Computed values

Compound; Space group; Case; Functional; Remark; Result
amorphous Si36O75H6 cell representing SiO2 with one OH per six silicon atoms; -; reaction Si-O + HCl → Si-Cl + H-O of one molecule with one Si-O bond, one representative site, d(Si–O) = 1.64 Å, ∠Si–O–Si = 132°, attacked Si bound to 4 O, leaving O to 2 Si; PBE0-D3(BJ) on r2SCAN+rVV10 geometries; "the same calculation in r2SCAN+rVV10 missed its lab check on reaction energies; the glass is a bond-switching model; includes a lasting rearrangement of the glass"; ΔE_rxn (vs. free molecule + empty glass, negative = favourable) 0.59 eV
wurtzite Al0.75Sc0.25N with 16.7% Y on the cation sublattice; -; Al28Sc12Y8N48 SQS (one configuration), (0001) film strained biaxially by -1%, homogeneous +P to -P or reverse switching through the layered hexagonal structure; LDA; "the same calculation in r2SCAN+rVV10 missed its lab check; real films switch at far lower fields"; "intrinsic coercive field from the maximum slope of the switching path, forward 24.0 MV/cm; E_c,int from the path's maximum slope, backward direction 23.7 MV/cm"
zinc-blende InP; F-43m; interstitial Mg, charge +2, no free-carrier scattering, 1e20 defects/cm³; HSE06 (partly with r2SCAN force constants) + T-matrix and Boltzmann transport; "the same calculation in r2SCAN missed its lab check on dopants that give free carriers; the defect's scattering is probably a little low"; "k_L (T = 300 K, boundary scattering length 20 nm) 3.60 W/m-K; k_L (T = 300 K, boundary scattering length 100 nm) 8.03 W/m-K; k_L (T = 300 K, boundary scattering length 1000 nm) 18.3 W/m-K"
SiH2OC(CH3)(CHC(CH3)(O))* → acac* + SiH2* on Co(0001); -; acac: acetylacetonate; rev-vdW-DF2; "the saddle has no imaginary mode on a rigid slab; the barrier may be far too high, as the path may not begin at the reactant's lowest pose"; "length of the breaking O-Si bond in the transition state 2.41 Å; Q_ads^TS (Bader, net) -0.88 e; ZPE(TS) − ZPE(reactant state) 0.00 eV"
dissociation of Ru(cyclo[C(CHCH3)CHCHCHCH])* into Ru* and cyclo[C(CHCH3)CHCHCHCH]* on the Al-terminated RuAl(100) surface; -; -; harmonic transition-state theory on optB88-vdW//rev-vdW-DF2; "the same calculation in rev-vdW-DF2 missed its lab check on barriers; DFT didn't follow the whole path; the saddle is mainly another motion than the bond's breaking"; "log10 of the rate constant of the forward reaction in s⁻¹ at 200 °C 2.4; log10 of the rate constant of the forward reaction in s⁻¹ at 300 °C 4.3; log10 of the rate constant of the forward reaction in s⁻¹ at 400 °C 5.6; log10 of the reverse rate coefficient in s⁻¹ per surface site at 300 °C, for unit coverages of the reacting species 7.8"
solid Cu(C8H5F3NO)2 (C8H5F3NO has SMILES [O-]C(=Cc1ccccn1)C(F)(F)F); -; molecular solid crystallizing in P-1, primitive cell containing 2 formula units; r2SCAN-D4//rev-vdW-DF2; "the same calculation in rev-vdW-DF2 missed its lab check on differences between like compounds; melting and decomposition are ignored; this method overstates metal-organics' vapor pressures, on average over tenfold"; "log₁₀(P_sat/Pa) at 25 °C -6.4; log₁₀(P_sat/Pa) at 125 °C -0.2; log₁₀(P_sat/Pa) at 175 °C 1.8; log₁₀(P_sat/Pa) at 225 °C 3.5; sublimation point at 1 Torr 456 K"
Al-terminated CsCl-type NiAl(100) with 7.6 H atoms per nm², deposited at random and annealed; -; sample-averaged (N = 2), 131 Å² surface area per cell; r2SCAN + Boltzmann transport; this method missed its lab check on pure metals; "surface diffuseness 1 − p (0 = fully specular) 0.460; (ρ − ρ_bulk)·d per surface of a thick film 5.23 μΩ cm nm"
(201) twin domain boundary in β-Ga2O3; -; -; HSE06; "from thin grains and few k-points, so it can be tenths of an eV off; may depend on the cell's size"; "calculated band gap E_g 3.89 eV; highest occupied level relative to the bulk valence band maximum 0.29 eV; energy of the lowest empty state relative to the bulk conduction-band edge -0.01 eV"
elementary step AlHF* + * → AlH* + F* on Al3Ti(110) with Al termination; -; -; r2SCAN+rVV10//rev-vdW-DF2; the same calculation in rev-vdW-DF2 missed its lab check; activation barrier relative to the adsorbed reactant 0.62 eV
aqueous [Ta(C2H3O2)(OH)4(H2O)]; -; "octahedral, singlet, ligand bound by 1 carboxyl O; ligand, in any protonation state: acetate"; ωB97M-V/SMD//B3LYP-D4 with no outer waters; -; "Wiberg index of the tantalum–carboxyl oxygen bond 0.50; lowest Ta–OH Wiberg bond index 0.87; greatest Wiberg bond index from Ta to a hydroxido ligand 0.94; Ta–O(H2O) WBI 0.31"
silicon-doped tetragonal-phase HfO2 (P42/nmc), doping level 6.25% of cation sites; -; in-plane cell vectors of the polar phase's (001) plane scaled by -2% biaxial strain, own orientation of lowest energy, one special quasi-random Hf30Si2O64 cell; PBEsol; "the same calculation in r2SCAN+rVV10 missed its lab check; the tetragonal cell is distorted, and is tetragonal only on average"; "mean static relative permittivity at constant strain 24.6; out-of-plane static dielectric constant at fixed strain, with the fourfold axis along the film normal 19.7; smallest principal static relative permittivity, strain-clamped 19.2; median principal value of the static relative permittivity tensor, constant strain 23.6; largest principal static relative permittivity ε^S 31.1"
CoCl2(10-14) facet; -; reaction Co* + 2 Cl* + NMe3(g) → Co vacancy + CoCl2(NMe3)(g) at a top Co atom (originally bonded to 5 Cl), lateral cell area of 1.49 nm²; RPBE//r2SCAN+rVV10; not checked against measurements; energy of the overall reaction per atom removed 0.02 eV
single MoSe2 sheet; -; recoil ejection of Se from the surface, topmost Se, bonded to 3 Mo atoms of the slab, initial velocity along the outward normal, 1.51 nm² supercell, T = 0 K; r²SCAN; on a coarse k-mesh that may miss the band edges; calculated initial band gap of the slab (before the kick) 2.22 eV
elementary step HN(CH3)2* + * → N(CH3)2* + H* on Mo5Si3(110) with Si termination; -; -; optB88-vdW//rev-vdW-DF2; not checked against measurements; Δ_rE for separately adsorbed species -0.77 eV
(10-10)-oriented β-phase Si3N4 with 3 F in place of each of 3.0 N atoms per nm² of its originally bare surface; -; reaction N(surface) + 3/2 F2(g) → 3 F(surface) + 1/2 N2(g), lateral cell area of 1.32 nm²; r2SCAN+rVV10; "not checked against measurements; a rebuilt layer, which a real surface needn't reach"; mean energy of reaction for building up this coverage from zero -14.04 eV
anatase TiO2 supercell of 8 formula units with 2 Ti replaced by In and 2 H added interstitially; -; lowest-energy configuration found, zero stress, space group P1, axes of the ideal anatase cell with a ≤ b; PBEsol on r2SCAN+rVV10 geometries; not checked against measurements; "a-axis Born effective charge averaged over the Ti atoms 5.82 e; mean Born charge of titanium in the b direction 6.13 e; site-averaged BEC of Ti along c 4.96 e; a-axis Born effective charge averaged over the In atoms 3.75 e; mean Born charge of indium in the b direction 3.49 e; site-averaged BEC of In along c 3.93 e"
decomposition of adsorbed Si2H6 to adsorbed SiH3SiH2 and adsorbed H on silicon-terminated tetragonal MoSi2(112) with 16.9 extra silicon atoms preadsorbed per square nanometer; -; simulation cell of 1.24 nm² in the surface plane; harmonic transition-state theory on RPBE//rev-vdW-DF2; "the surface itself rearranges; the layer rearranges into a lower form than its reference; the layer has a lower arrangement that the search missed; counts from the reactant's rearranged layer; the reactant is unbound in this method, so this means little"; "log10 of the rate constant of the forward reaction in s⁻¹ at 200 °C 7.9; log10 of the rate constant of the forward reaction in s⁻¹ at 300 °C 8.7; log10 of the rate constant of the forward reaction in s⁻¹ at 400 °C 9.2"
gas-phase dissociative electron attachment e⁻ + SiEtCl3 → SiEtCl2⁻ + Cl; -; -; B2GP-PLYP-D3(BJ)//ωB97X-D3(BJ); not checked against measurements; thermodynamic energy threshold E_thr at 0 K 2.62 eV
free pair of neutral carbon and titanium atoms; -; lowest state found, a positive value means Ti is the positive end of the dipole; scalar-relativistic r2SCAN; -; dipole moment function μ(R) at R = 1.4 Å 5.39 D
(100) surface of β-ZrF4 with one ZrF4 unit added; -; ligand transfer F* + HCl → Cl* + HF, which hands Cl to the added Zr atom (originally bonded to 6 F), lateral cell area of 1.54 nm²; transition-state theory on r2SCAN+rVV10; "this method missed its lab check on barriers; the products lie above the transition state; the saddle may be that of another motion"; "log10 of the pseudo-first-order rate constant in s⁻¹ per free site, from the gas at 1 Torr and 350 °C 4.4; log10(k/s⁻¹) from the adsorbed state at 150 °C 10.0; log10(k/s⁻¹) from the adsorbed state at 250 °C 10.5; log10(k/s⁻¹) from the adsorbed state at 350 °C 10.8"
free pair of neutral hydrogen and neon atoms; -; lowest state found, a positive value means Ne is the positive end of the dipole; scalar-relativistic r2SCAN; -; "dipole moment function μ(R) at R = 0.25 Å 2.04 D; dipole moment function μ(R) at R = 0.3 Å 2.09 D; dipole moment function μ(R) at R = 0.35 Å 2.10 D; dipole moment function μ(R) at R = 0.4 Å 2.11 D; dipole moment function μ(R) at R = 0.45 Å 2.12 D; dipole moment function μ(R) at R = 0.5 Å 2.17 D"
gaseous Ru(allyl)I(CO)2⁺; -; cation of: (allyl)dicarbonyliodoruthenium; ωB97M-V//ωB97X-D3(BJ); -; ground-state multiplicity 2
Ta2N (ditantalum nitride); P-31m, #162; hydrogen trapped by the tantalum vacancy, H with 3 Ta and 1 N neighbors; RPBE on rescaled r2SCAN geometries; not checked against measurements; "E_b of interstitial H to the vacancy (no ZPE, E_b > 0 for attraction) 0.67 eV; H–vacancy binding energy (relative to interstitial H, positive for attraction, with r2SCAN ZPE correction) 0.59 eV"
the aqueous cleavage of the Si-N bond of Si(NHSiH3)2(OH)-NHSiH3 (a cluster model of silicon nitride) by acid hydrolysis with H3O⁺; -; 3 further explicit waters, etchant at 1 mol/L, associative path; ωB97M-V/SMD//B3LYP-D4; "this method missed its lab check; the change with temperature is unreliable; ωB97M-V's Si-N barriers are far below those from measured etch rates"; "ΔG‡(80 °C, largest rise from reactants or any earlier minimum) 58.2 kJ/mol; log₁₀(k_TST/s⁻¹) per bond (80 °C, [etchant] = 1 M) 4.3; ΔG‡(160 °C, largest rise from reactants or any earlier minimum) 73.8 kJ/mol; log₁₀(k_TST/s⁻¹) per bond (160 °C, [etchant] = 1 M) 4.1"